HSE06@PBE run on AlInS₃ [Cm, monoclinic], atomically thin sheet, 3-layer-thick film (remark: doubtful) finished: ionisation energy = 7.09 eV